Calculated properties

TeS (space group P1) was studied in DFT-HSE06, where its computed VBM–CBM gap equals 1.48 eV.
TiV2W (space group Fm-3m) was studied in DFT-r2SCAN, where its computed VBM–CBM gap equals 0.00 eV.
Within DFT-HSE06, Th(AsO4)Cl (space group C2/m) is found to have a computed VBM–CBM gap of 5.67 eV.
Within DFT-HSE06, Na2CdRh2O6 (space group C2/m) is found to have a computed VBM–CBM gap of 0.79 eV.
Within r2SCAN+rVV10, C12H14ClN4O7Re (space group P-1) is found to have a computed VBM–CBM gap of 3.24 eV.
Within DFT-HSE06, TiNbO4 (space group Cmmm) is found to have a computed VBM–CBM gap of 0.00 eV.
Within DFT-HSE06, C30H28N2O4S4 (space group P-1) is found to have a computed VBM–CBM gap of 1.79 eV.
Within DFT-HSE06, Ga2SiSe (space group I-42d) is found to have a computed VBM–CBM gap of 1.75 eV.
Sr3Pd4Sn2As2 (space group P-3m1) was studied in DFT-HSE06, where its computed VBM–CBM gap equals 0.00 eV.
K2PbPuCl8 (space group Pmmm) was studied in DFT-HSE06, where its computed VBM–CBM gap equals 1.33 eV.
Cu2PuCl8 (space group P-1) was studied in DFT-HSE06, where its computed VBM–CBM gap equals 2.17 eV.
KLaPuCl6 (space group P-31c) was studied in DFT-HSE06, where its computed VBM–CBM gap equals 1.61 eV.